DFT results

Task: estimate the PET-MAD-S 1.6 (machine-learned potential) result for PdZn3 [I4/mmm].
Answer: mean atomic volume 13.9 Å³/atom

Q: What does DFT (PBEsol) give for the Sc4AsS3(100) surface [I4/mmm] (10.4 Å thick)?
A: The density of states N(E) averaged over approximately EF ± 0.2 eV is 0.579 states/eV per atom.

Task: estimate the r2SCAN meta-GGA result for PdCoNiAuIn6 [Pm].
Answer: reflectance at 589 nm 57.48 %, refractive index at 589 nm 3.557, k (589 nm) 3.563, refractive index at 193 nm 0.961 and k (193 nm) 2.040

Q: What does HSE06 hybrid DFT give for Bi-site W (next to 3 S) in sulphotsumoite (Bi3Te2S) (with 4.17% tungsten)?
A: The calculated ε(lowest unoccupied) − ε(highest occupied) is 0.023 eV, the total magnetic moment per cell is 3 μ_B and the highest spin moment of any atom is 1.652 μ_B.

Task: estimate the HSE06 hybrid DFT result for O-site N (next to 2 Ta) in Ba2TaRuO6 [P4/mmm] (1/24 substitution).
Answer: substitutional energy 3.80 eV

Q: What does r2SCAN meta-GGA give for the Mg3SnSe4(100) surface [I-42m] (9.2 Å thick)?
A: The mean distance to the closest neighbouring atom is 2.524 angstrom, the slab thickness between the outermost nuclei is 8.849 angstrom and the shortest interatomic contact is 2.387 angstrom.

Task: estimate the r2SCAN meta-GGA result for the (100) surface of In4GaP4Sb [Imm2] (6.3 Å film).
Answer: electron affinity χ 4.59 eV

Task: estimate the MVS result for Sn substituting for Sb in MgAuSb [I-4m2] (under -2% of biaxial strain in the (001) plane, 25% Sn).
Answer: density of states N(E) averaged over approximately EF ± 0.4 eV 0.183 states/eV per atom

Q: What does CAM-B3LYP give for O-site H in Zn2SiO4-II (1/16 substitution)?
A: The calculated ε(lowest unoccupied) − ε(highest occupied) is 3.992 eV, the total magnetic moment per cell is 1 μ_B and the highest spin moment of any atom is 0.085 μ_B.

Task: estimate the HSE06 hybrid DFT result for the (100) surface of Sr2NbO4 [I4/mmm] (8.0 Å film).
Answer: calculated band gap 0.00 eV

Q: What does r2SCAN meta-GGA give for the IrCo4Pt(10-10) surface [P-3m1] (11.3 Å thick)?
A: The net magnetization is 1.45 μB/atom.

Task: estimate the vdW-DF3-opt2 result for the Sc4Ir3Ag(11-20) surface [R-3m] (11.4 Å thick).
Answer: density of states N(E) averaged over approximately EF ± 0.2 eV 0.561 states/eV per atom

Task: estimate the mBEEF result for the Hg3ZrSe2Br6(001) surface [P21/c] (20.3 Å thick) (remark: doubtful: it includes the strain energy of another functional's geometry).
Answer: surface energy per unit area 0.19 J/m^2

Task: estimate the MACE-MPA-0 (machine-learned potential) result for Zr4C3P [R-3m].
Answer: lowest Γ-point phonon frequency excluding acoustic modes (imaginary reported as negative) 110.7 cm^-1

Task: estimate the DFT (PBEsol) result for Ca-site Re in pyrochlore Ca2Ta2O7 (1/8 substitution).
Answer: total magnetic moment per cell 5 μ_B and highest spin moment of any atom 2.541 μ_B

Task: estimate the SCAN result for the Ga2PBi(110) surface [I-42d] (10.4 Å thick).
Answer: electron affinity χ 4.09 eV

Q: What does PET-OMat-S (machine-learned potential) give for a neutral Rh vacancy (site 3 of 3) in La2Rh4AlGe3 [P-4m2] (30-atom cell, from the pure elements)?
A: The ΔEf is 1.54 eV.

Task: estimate the MACE-MPA-0 (machine-learned potential) result for neutral N in an interstitial position in NbCo9Al2 [P4/mmm] (48-atom supercell, elemental reference states).
Answer: ΔEf -0.27 eV

Task: estimate the HSE06 hybrid DFT result for the (11-20) surface of CoPtCu4 [P-3m1] (7.8 Å film) (remark: doubtful: it includes the strain energy of another functional's geometry).
Answer: surface energy per unit area 1.60 J/m^2

Task: estimate the DFT (PBEsol) result for Ta-site W in TaNb2Ru5 [Pbam] (1/4 substitution).
Answer: substitutional energy 0.85 eV

Task: estimate the r2SCAN+rVV10 result for the (100) surface of Mg3ZnO4 [P4/nmm] (6.0 Å film).
Answer: surface energy per unit area 2.40 J/m^2

Q: What does DFT (PBEsol) give for a neutral Ge vacancy in MgGeP2O8 [C2/m] (calculated in a cell of 48 atoms)?
A: The total magnetic moment per cell is 0.000 μ_B and the highest spin moment of any atom is 0.424 μ_B.

Task: estimate the r2SCAN meta-GGA result for the ScCo2(10-10) surface [P63/mmc] (8.2 Å thick).
Answer: density of states N(E) averaged over approximately EF ± 0.2 eV 0.785 states/eV per atom, spin polarization near the Fermi level -33.79 % and highest spin moment of any atom 1.962 μ_B

Task: estimate the r2SCAN meta-GGA result for the (11-20) surface of RaWF6 [R-3m] (7.6 Å film).
Answer: ionisation energy 3.84 eV

Q: What does MS-PBEl give for AgIn4 [I4/mmm] (remark: doubtful)?
A: The density of states N(E) averaged over approximately EF ± 0.4 eV is 0.389 states/eV per atom.

Task: estimate the r2SCAN meta-GGA result for the (001) surface of Pt7Ag5 [C2/m] (20.6 Å film).
Answer: density of states N(E) averaged over approximately EF ± 0.2 eV 0.600 states/eV per atom

Task: estimate the r2SCAN meta-GGA result for Pt substituting for Ir in IrCo5Al2 [Amm2] (1 in 4) (remark: doubtful: the cells may differ in a second way, such as a distortion that only some of them made, so their differences needn't come from the stated change).
Answer: lattice parameter a 4.202 angstrom, unit cell dimension b 5.068 angstrom, lattice parameter c 9.050 angstrom, doped-site bond distance d_avg, averaged over the 12 nearest neighbours 2.605 angstrom and relative change in volume per atom 0.987 %

Task: estimate the r2SCAN+SOC result for a neutral Ge vacancy (next to 2 Ge and 2 Sn) in SnGe3 [I-42d] (in the germanium-rich limit, using a cell of 32 atoms) (remark: doubtful: it includes the strain energy of another functional's geometry).
Answer: ΔEf 2.21 eV

Task: estimate the SevenNet-l3i5 (machine-learned potential) result for MnCu3Al4 [P4/mmm] (remark: without LO-TO splitting).
Answer: ω_max(Γ) 295 cm^-1

Task: estimate the DFT (PBEsol) result for a neutral Pd-on-Sc antisite defect in ScPtPd2 [P4/mmm] (calculated in a cell of 32 atoms).
Answer: density of states N(E) averaged over approximately EF ± 0.4 eV 0.819 states/eV per atom

Q: What does DFT (PBEsol) give for the (110) surface of SrMgLaIn [F-43m] (11.2 Å film)?
A: The surface energy per unit area is 0.71 J/m^2.

Task: estimate the HSE12s result for the SrZn2(10-10) surface [P63/mmc] (15.0 Å thick).
Answer: work function Φ 2.49 eV